Simulation summary

Within HISS, a Mg dopant on an In site next to an In vacancy defect in bixbyite In₂O₃ in Ia3̄, no. 206 (In sites with 6 O ligands, mean bond length 2.18 Å, and 6 O ligands, mean bond length 2.19 Å, net spin moment 0 μB when the charge is -2 and 1 μB when it is -3, metastable geometry at charge -2) (remark: one charge is never the lowest (negative U); a lower electronic state was found; the pair isn't bound at some charges; such values missed their lab check) is found to have a Franck–Condon relaxation energy in charge state -2 after a vertical transition from charge state -3 of 3.43 eV.

Within RPBE//rev-vdW-DF2, the reaction Ti(CH2)(CH3)Cp2* → Ti(CH3)Cp2* + CH2* on N/Ti-terminated TiN(100) (remark: this method puts whole depositions too far uphill) is found to have a reaction energy with each species adsorbed separately of 1.31 eV.

Within optB88-vdW//rev-vdW-DF2, the reaction MoF6* + SiI3* → MoF5* + SiFI3* on Si-terminated hexagonal MoSi2(10-11) (remark: the same calculation in rev-vdW-DF2 missed its lab check; the surface itself rearranges; an adsorbate has partly split; a much lower path may exist; only an estimate, as no saddle converged; further bonds break past the saddle) is found to have an Ea relative to separately adsorbed reactants of 1.79 eV.

Os migration by the vacancy mechanism in NiSi in Pnma (on Ni's site, paired with a vacancy of Ni, axes b < a < c) was studied in optB86b-vdW on r2SCAN geometries (remark: the same calculation in r2SCAN missed its lab check), where its activation energy of diffusion at a fixed vacancy concentration equals 2.94 eV.

An O atom (in Cl2MoO2; bonded to Mo, and to Si of the surface) of reacted MoO2Cl2 (turned into Cl3MoO2 (with Cl from the slab, on Si)) on Si₀.₅Ge₀.₅(100)-2×1 with 1 ML of Cl (one on every dimer atom) (at a coverage of 0.82/nm²) was studied in HSE06 ΔSCF on r2SCAN+rVV10 geometries (remark: not checked against measurements; one random arrangement of the alloy; other products may be lower; less sure, as electrons probably drifted into a level that the hole pulls down), where its O 1s BE shift (reference: O attached to Mo in MoO₂Cl₂ vapor) equals -1.61 eV.

The reaction Zr* + F* + SiCl4(g) → ZrCl* + SiFCl3(g) at a top Zr atom (originally bonded to 6 F; already out on the surface, 6.4 Å from its lattice site) on fluorinated m-ZrO₂(1̄11) with 18.0 F/nm² (reconstructed surface, 1.33 nm² cell) was studied in ωB97M-V//r2SCAN+rVV10 (remark: not checked against measurements; the surface has many rebuilt forms, and lower ones may exist; the surface is metastable, as it has a lower form), where its ligand uptake energy (negative = exothermic) equals -0.29 eV.

Within optB88-vdW//rev-vdW-DF2, CH3C(CH)O adsorbed on Co/Si-terminated CoSi2(110) (remark: the same calculation in rev-vdW-DF2 missed its lab check) is found to have a formation energy (gas-phase references: CH₄, H₂O, H₂) of 2.00 eV.

The ligand transfer F* + SiCl(CH3)3 → Cl* + SiF(CH3)3, which hands Cl to a top Si atom (originally bonded to 3 O and 1 F) on non-crystalline SiO₂ with 4.1 F atoms per square nanometre (1.45 nm² surface cell) was studied in HSE06-D3(BJ)//r2SCAN+rVV10 (remark: not checked against measurements; one patch of a glass that a learned potential made; the surface is metastable, as it has a lower form), where its reactant adsorption energy before reaction (negative means binding) equals -0.49 eV, its reaction energy from the separated reactants to the separated products equals 0.17 eV, its reaction energy before product desorption, relative to the separated reactants equals -0.06 eV and its product desorption energy equals 0.23 eV.

Within RPBE at r2SCAN's lattice, an Al dopant on a Ga site next to a N interstitial in wurtzite GaN in P6₃mc, no. 186 (charge +3, C3v symmetry, local vibrational mode: the highest of 6, mainly a stretch of N-N) is found to have a harmonic vibrational frequency (72-site supercell, single k-point) of 2056 cm⁻¹.

Within BEEF-vdW on rescaled rev-vdW-DF2 geometries, Ga in place of one Ru atom 4.4 Å below the Ru(10-11) surface (remark: the same calculation in rev-vdW-DF2 missed its lab check on pure metals) is found to have a substitution energy E_sub with GaH₃ gas minus 3/2 H₂ as the Ga reservoir and solid Ru as the Ru reservoir of -1.44 eV.

Within PBE0-D3(BJ)//ωB97X-D3(BJ), the gas-phase ion-pair formation e⁻ + Fe(C2Me2)(CO)4 → Fe(CO)4⁻ + MeC≡CMe⁺ + e⁻ (C2Me2: 2-butyne) (remark: not checked against measurements; the double hybrid and the other functionals disagree) is found to have a thermodynamic energy threshold E_thr at 0 K of 7.97 eV.

Within r2SCAN, a free-standing [110] NW (diameter 0.57 nm) of AuAl₂ in Fm3̄m, no. 225 (6-atom Al₄Au₂ repeat unit, axial transport at 300 K) (remark: not checked against measurements; partly reconstructed from the ideal cut; magnetic here, unlike the bulk, perhaps spuriously; another spin state competes) is found to have a G_ball (ΔEF = -0.2 eV) of 2.57 G₀, a G_ball (ΔEF = -0.1 eV) of 0.727 G₀, a G_ball (ΔEF = +0.1 eV) of 1.31 G₀ and a G_ball (ΔEF = +0.2 eV) of 2.25 G₀.

Interstitial W in RhSi in Pnma was studied in optB86b-vdW on r2SCAN geometries (remark: not checked against measurements; it pushes an atom of Rh off its site), where its E_sol(W) vs. bulk W equals 4.42 eV.

A Si antisite on the C site next to interstitial F in 4H-SiC (4H polytype, charge 0, spin 1/2, on the hexagonal site of C, about Cs symmetry, nucleus: C with 4 Si at 1.85 to 1.91 Å, 3.19 Å from the atom with the most spin, mean of 2 alike) was studied in r2SCAN on HSE06 geometries (remark: this charge is never the stable one; in a test radical the isotropic part was over 25% off the all-electron value), where its A_iso(¹³C) equals 10.8 MHz and its dipolar ¹³C hyperfine coupling constant T (A∥ = a_iso + 2T) equals 4.86 MHz.

Within ωB97M-V//r2SCAN+rVV10, ClF₃ adsorbed at a hydroxylated wurtzite ZnO(0001) surface bearing 5.6 OH in bridging sites per nm² (not dissociated, surface concentration 0.92E14 cm-2) (remark: not checked against measurements; partly dissociated, with a bond stretched by over 18%; the slab has an unscreened polarization field; at best metastable, as a reacted form is lower in r2SCAN+rVV10; a bond of the surface opens) is found to have an adsorption energy (negative if bound) of -1.60 eV.

One Cl2 molecule in TiSi₂O₆ (amorphous) (at one cell's bottleneck, in a ring of 2 Ti, 4 Si and 6 O atoms, centred 2.27 Å from the nearest atom of the undisturbed glass, closest contact Cl to O 2.69 Å) was studied in r2SCAN+rVV10 (remark: not checked against measurements; a learned potential made the glass; bonds of the glass change; for the intact gas, which may also react with the glass), where its permeation energy barrier ΔE_perm (top of the easiest pathway through the glass, with the free gas as zero) equals 1.40 eV, its migration barrier from the lowest-energy site to the highest saddle point on the most favorable path through the glass equals 2.03 eV and its zero-point energy (ZPE) correction to the energy barrier for permeation equals 0.05 eV.

the Si(NH₂)(OH)₂-NH₂ + N(CH₃)₄⁺/OH⁻ reaction in water (Si–N cleavage, silicon nitride cluster model) (extra explicit H2O: 3, etchant: 1 mol/L, preassociated, mechanism: associative) was studied in LC-ωPBE-D3(BJ)/SMD//B3LYP-D4 (remark: this method missed its lab check), where its ΔGPC relative to isolated reactants (T = 25 °C) equals -52.1 kJ mol⁻¹.

The Cu-N pair (Cu on Mo's site and interstitial N) in Mo in Im-3m (108-site supercell, 2.49 Å apart, sharing 2 host neighbours, N beside 5 Mo) was studied in r2SCAN, where its shortest N-Mo interatomic distance equals 1.92 Å.

Within HSE06, an In vacancy in the interface region of Al₂O₃ on In-terminated InP(001) (1.2 Å into the InP from interface 1, the upper cation-terminated (001) face of InP against Al₂O₃, site bonded to 2 O + 2 P) (remark: one site in one model; the defect moves or rebonds away from this site; this method missed its lab check) is found to have a disproportionation energy U_eff for 2 D^q → D^(q+1) + D^(q−1), q = -1 of 0.64 eV.

An O atom (bonded to 3 Ga; 2.47 Å from the defect) at interstitial H (charge -1; as a hydroxyl; nearest metals Ga at 2.4 Å, Zn at 2.5 Å, Zn at 3.1 Å, Ga at 3.1 Å and Zn at 3.2 Å) in gallium zinc oxide (amorphous, 2 Ga per 1 Zn) was studied in r2SCAN (remark: not checked against measurements; a learned potential made the glass; it may ionize in a larger cell; metals trap two of the electrons; without the cell's charged background, about 0.2 eV higher per unit of positive charge; with the core hole its sign may differ), where its initial-state O 1s core-level binding energy shift relative to the O average in the defect-free film equals 0.17 eV and its initial-state O 1s core-level binding energy shift relative to the same atom in the defect-free structure equals -0.38 eV.

Within LAK on r2SCAN geometries, an O vacancy (charge +1) in amorphous phase of In-Ga-Zn-O with 2:1:1 cation stoichiometry (remark: not checked against measurements; a learned potential made the glass; such forms are almost never the stable ones; some sites may ionize in a larger cell) is found to have an rms width of the whole ESR spectrum from In, Ga and H hyperfine splittings (mean of 25 sites) of 214.0 mT, an rms width of the whole ESR spectrum from In, Ga and H hyperfine splittings (smallest of 25 sites) of 45.0 mT, a σ of the entire EPR pattern (In, Ga and H hfs), max of 25 sites of 420.7 mT and a 1σ scatter over 25 sites in the square root of the second central moment of the full ESR spectrum from In, Ga and H hyperfine splittings of 121.7 mT.

Within optB88-vdW//rev-vdW-DF2, the decomposition of SiH₂I₂* to SiHI₂* + H* over silicon-terminated Mo₃Si(110) with preadsorbed chlorine (8.9 atoms/nm²) (surface cell area 1.35 nm²) (remark: the same calculation in rev-vdW-DF2 missed its lab check on clean surfaces' barriers; the surface itself rearranges; the barrier may be too high, as the path starts above the reactants' lowest state; the layer rearranges into a higher form than its reference, and a lower one may exist) is found to have a reverse Ea relative to isolated adsorbed products of 1.83 eV.

Within DD-PBE0 on HSE06 geometries, a Sn dopant on a Hf site next to a Ta dopant on a Hf site in monoclinic HfO₂ in P2₁/c, no. 14 (charge 0, spin 1/2, about C1 symmetry, nucleus: O with 2 Hf at 2.03 to 2.10 Å and 1 Sn at 2.05 Å, 2.05 Å from the atom with the most spin) (remark: this charge is never the stable one) is found to have an isotropic ¹⁷O hyperfine constant A_iso of -60.6 MHz, an anisotropic part b of the ¹⁷O hyperfine interaction (A∥ = a_iso + 2b) of -8.99 MHz, a ¹⁷O nuclear quadrupole coupling e²Qq/h of -2.41 MHz and an atomic spin population (Voronoi partitioning) of 0.057 electrons.

Within transition-state theory on PBEsol, a single Mn adatom at an A step (with a square microfacet) of Pt(111) (remark: the same calculation in r2SCAN+rVV10 missed its lab check on barriers; the prefactor is assumed, and may be tenfold off) is found to have a kex,down per path (T = 25 °C) of 47000 s⁻¹, a kex,down per path (T = 100 °C) of 1.7e+06 s⁻¹, a kex,down per path (T = 250 °C) of 9.8e+07 s⁻¹ and a kex,down per path (T = 400 °C) of 9.4e+08 s⁻¹.

Within r2SCAN+rVV10, the band of the symmetric B-H stretch of BH2 bonded to Si and Sn (one mode per cell) at the reacting site after the step BH3(g) → BH2* + H* (at the two atoms of one dimer (bare Si and bare Sn)) on (2×1) reconstruction of clean Si(001) (cell area 2.4 nm²) (remark: the product may have lower forms) is found to have a mean bond distance of the stretching bonds of 1.200 Å and a Cartesian force constant of the bonded pair projected onto the bond axis of 20.8 eV/Å².

the aqueous conversion of [Cu(C10H8N2)(H2O)4]²⁺ (octahedral, doublet, ligand bound by 2 ring N) to [Cu(C10H8N2)(H2O)3]²⁺ (square pyramidal, doublet, ligand bound by 2 ring N) (balanced by liquid water; ligand, in any protonation state: 2,2′-bipyridine) was studied in PBE0-D3(BJ)/SMD//B3LYP-D4 with no outer waters (remark: not checked against measurements), where its standard Gibbs free energy change at 25 °C equals 2.8 kJ mol⁻¹.

the reaction SiH4* + Cl* → SiH3* + HCl* on Ru/Si-terminated CsCl-type RuSi(110) precovered with 7.2 Cl per nm² (0.97 nm² cell) was studied in RPBE//rev-vdW-DF2 (remark: an adsorbed state may be short-lived; the surface itself rearranges; the layer rearranges into a higher form than its reference, and a lower one may exist), where its reverse Ea relative to isolated adsorbed products equals 1.01 eV.

Within r2SCAN, the hydrogen–nitrogen-vacancy complex in the vicinity of the Si(001)–Si₃N₄ interface (at a depth of 0.3 Å in amorphous Si₃N₄ from interface 1) (remark: one site in one model; a metastable level in HSE06; the passivant doesn't stay bonded at the defect; the defect moves or rebonds away from this site; includes a wider rearrangement of the stack; the same calculation in HSE06 missed its lab check) is found to have a (+2/+1) charge transition level above the Si VBM of 0.66 eV.

A C atom (bonded to H and 2 C; one of 5 alike) of intact adsorbed aniline on Cu₂O(111) (clean surface) (at a coverage of 0.81/nm²) was studied in PBEsol ΔSCF on r2SCAN+rVV10 geometries (remark: its lab check passed, but had no case like this; another termination may be more stable; the surface is metastable, as it has a lower form; includes a rearrangement of the slab; less sure, as electrons probably drifted into a level that the hole pulls down), where its C 1s core-level binding energy (CLBE, from the surface's pre-adsorption vacuum level, aligned to one measured peak) equals 289.91 eV.

Within r2SCAN+rVV10, the band of the symmetric N-H stretch of hydrogen-bonded NH2 bonded to Si (mixed with the antisymmetric N-H stretch of weakly hydrogen-bonded NH2 bonded to Si; one mode per cell) at the reacting site before the step N-H* + HfCl4 → N-HfCl3* + HCl on amorphous Si₃N₄ with 4.3 NH₂/nm² and 4.3 NH/nm² (cell area 1.2 nm²) (remark: such values missed their lab check in r2SCAN+rVV10; one small patch, and a learned potential made the glass) is found to have an ω_harm of 3519 cm⁻¹.

Within r2SCAN on r2SCAN+rVV10 geometries, a surface O atom (bonded to H and 2 Al, and to Al of the adsorbate; donating 2 H bonds to O; 0.1 Å above the adsorbate-free surface's top heavy atom) beside the adsorbed product of the step O-H* + AlH3(NEtMe2) → O-AlH2(NEtMe2)* + H2 on hydroxylated α-Al2O3(0001), with 15.3 bridging OH per nm² (coverage 0.73 per nm²) (remark: the product may have lower forms) is found to have an atoms-in-molecules (AIM) charge on O in the ground state of -1.55 e and a final-state Bader charge of O, including the core-hole charge of -0.98 e.

An Y dopant on a Ge site in ordered GeSe₀.₇₅S₀.₂₅ in P1̄, no. 2 (ordered alloy, Wyckoff 2i, coordinated by 1 S and 2 Se at an average distance of 2.53 Å, most favourable growth limit, chemical potentials relative to the elemental phases of -5.18 eV (Y) and 0 eV (Ge)) was studied in r2SCAN+rVV10 with HSE06 band edges + a hydrogenic model with r2SCAN's band mass (remark: not converged with the cell's size; not checked against measurements), where its E_form at the VBM (q = 0) equals 2.04 eV.